{"formula": "La3CuZn3", "sg": "Imm2", "xc": "DFT (r2SCAN)", "formation energy [eV/atom]": -0.28}